Computed values

With PBE, we obtain for trigonal AlGaN3Y [No. 156] a wavenumber of the lowest-lying optical phonon at the Brillouin zone centre (negative if imaginary) of 61.94 cm-1 and a mean electronic dielectric constant ε_∞ of 8.420.
Calculations on cubic CaLuNa3Se4 [No. 215] with PBEsol yield a wavenumber of the lowest-lying optical phonon at the Brillouin zone centre (negative if imaginary) of 35.68 cm-1, a mean electronic dielectric constant ε_∞ of 4.364, an isotropically averaged refractive index n(λ → ∞) of 2.089 and a birefringence Δn (n_e − n_o) of 0.000.
With MACE-MPA-0 (machine-learned potential), we obtain for tetragonal AsFe2Li2P [No. 99] a wavenumber of the lowest-lying optical phonon at the Brillouin zone centre (negative if imaginary) of 138.4 cm-1.
With r2SCAN, we obtain for C15 LaNi2 (+1.5% (111) biaxial strain) a wavenumber of the lowest-lying optical phonon at the Brillouin zone centre (negative if imaginary) of 93.93 cm-1.
With PET-OMat-S (machine-learned potential), we obtain for tetragonal BiCl6K2Li [No. 123] a wavenumber of the lowest-lying optical phonon at the Brillouin zone centre (negative if imaginary) of -93.39 cm-1.
Calculations on orthorhombic AsCuF4 [No. 65] with PET-MAD-S 1.6 (machine-learned potential) yield a wavenumber of the lowest-lying optical phonon at the Brillouin zone centre (negative if imaginary) of -299.1 cm-1.
Calculations on t-HfO2 (pressure: 20 GPa) with PBEsol yield a wavenumber of the lowest-lying optical phonon at the Brillouin zone centre (negative if imaginary) of 124.7 cm-1 and a mean electronic dielectric constant ε_∞ of 5.108. Experiment gives HfO2 (phase not stated) at ambient pressure an electronic permittivity of 4 (refractive index squared).
Calculations on delafossite AgInO2 with SevenNet-0 (machine-learned potential) yield a wavenumber of the lowest-lying optical phonon at the Brillouin zone centre (negative if imaginary) of 70.97 cm-1.
Calculations on Mg3Zn3W2N8 [Pm] with SevenNet-l3i5 (machine-learned potential) yield a wavenumber of the lowest-lying optical phonon at the Brillouin zone centre (negative if imaginary) of 95.07 cm-1.
Calculations on cubic CdSe4V2 [No. 227] with MACE-MPA-0 (machine-learned potential) yield a wavenumber of the lowest-lying optical phonon at the Brillouin zone centre (negative if imaginary) of -34.79 cm-1.
Calculations on cubic Ge2Si [No. 225] with r2SCAN yield a wavenumber of the lowest-lying optical phonon at the Brillouin zone centre (negative if imaginary) of 136.3 cm-1.
Calculations on WC-type NTa (-3% (0001) biaxial strain) with PBEsol yield a wavenumber of the lowest-lying optical phonon at the Brillouin zone centre (negative if imaginary) of 565.7 cm-1.
Calculations on rock-salt SbSc (uniaxially strained by +2% along [001]) with LDA yield a wavenumber of the lowest-lying optical phonon at the Brillouin zone centre (negative if imaginary) of 202.5 cm-1.
Calculations on tetragonal O2SnZn [No. 129] with PBE+D3(BJ) yield a wavenumber of the lowest-lying optical phonon at the Brillouin zone centre (negative if imaginary) of 15.22 cm-1.
With PBEsol, we obtain for cubic O4SiTi [No. 216] (in the unit cell of ZrSiO4) a wavenumber of the lowest-lying optical phonon at the Brillouin zone centre (negative if imaginary) of 191.5 cm-1 and a mean electronic dielectric constant ε_∞ of 2.711.
Calculations on PdNiGeSi [P4mm] with PBEsol yield a wavenumber of the lowest-lying optical phonon at the Brillouin zone centre (negative if imaginary) of 137.5 cm-1.
Calculations on hexagonal N2S2SiV2 [No. 187] (-2.4% (0001) biaxial strain) with PBEsol yield a wavenumber of the lowest-lying optical phonon at the Brillouin zone centre (negative if imaginary) of 139.0 cm-1.
With PBE, we obtain for monoclinic As3PS12Zr2 [No. 6] a wavenumber of the lowest-lying optical phonon at the Brillouin zone centre (negative if imaginary) of 50.27 cm-1.
With SevenNet-l3i5 (machine-learned potential), we obtain for trigonal C4Si2Ti3V3 [No. 156] a wavenumber of the lowest-lying optical phonon at the Brillouin zone centre (negative if imaginary) of 66.95 cm-1.
Calculations on cubic LuMo4Nb [No. 216] with PET-OMat-S (machine-learned potential) yield a wavenumber of the lowest-lying optical phonon at the Brillouin zone centre (negative if imaginary) of 141.5 cm-1.
With GFN1-xTB (tight binding), we obtain for rock-salt NTi (sheared by +4.5% between the [001] and [110] axes) a wavenumber of the lowest-lying optical phonon at the Brillouin zone centre (negative if imaginary) of 283.8 cm-1.
Calculations on hexagonal BeN2Si [No. 187] with PBE yield a wavenumber of the lowest-lying optical phonon at the Brillouin zone centre (negative if imaginary) of -465.4 cm-1.
With PET-OMat-S (machine-learned potential), we obtain for trigonal BInPSb [No. 156] a wavenumber of the lowest-lying optical phonon at the Brillouin zone centre (negative if imaginary) of -40.09 cm-1.
With PBEsol, we obtain for tetragonal GeHfO4 [No. 115] (in the unit cell of HfTiO4) a wavenumber of the lowest-lying optical phonon at the Brillouin zone centre (negative if imaginary) of -137.0 cm-1.
With PET-MAD-S 1.6 (machine-learned potential), we obtain for Mg2AgCd [Fm-3m] (at 8 GPa) a wavenumber of the lowest-lying optical phonon at the Brillouin zone centre (negative if imaginary) of 108.7 cm-1.
Calculations on tetragonal CuNaSe [No. 129] with PET-MAD-S 1.6+D3(BJ) (machine-learned potential) yield a wavenumber of the lowest-lying optical phonon at the Brillouin zone centre (negative if imaginary) of 68.68 cm-1.
With PET-OMat-S (machine-learned potential), we obtain for orthorhombic Co3RuSi8 [No. 47] a wavenumber of the lowest-lying optical phonon at the Brillouin zone centre (negative if imaginary) of 100.0 cm-1.
With PET-MAD-S 1.6 (machine-learned potential), we obtain for orthorhombic AlGaNP [No. 25] a wavenumber of the lowest-lying optical phonon at the Brillouin zone centre (negative if imaginary) of 162.2 cm-1.
With PBEsol, we obtain for rhombohedral Al2O3 [No. 160] (-3% (0001) biaxial strain) a wavenumber of the lowest-lying optical phonon at the Brillouin zone centre (negative if imaginary) of 203.4 cm-1.
With PET-OMAD-S (machine-learned potential), we obtain for cubic CdTe (uniaxially strained by -1% along [001]) a wavenumber of the lowest-lying optical phonon at the Brillouin zone centre (negative if imaginary) of 143.3 cm-1.
With PET-MAD-S 1.6 (machine-learned potential), we obtain for cubic Cu2S [No. 224] a wavenumber of the lowest-lying optical phonon at the Brillouin zone centre (negative if imaginary) of -45.13 cm-1.
Calculations on cubic K3Sb with r2SCAN yield a wavenumber of the lowest-lying optical phonon at the Brillouin zone centre (negative if imaginary) of 62.36 cm-1.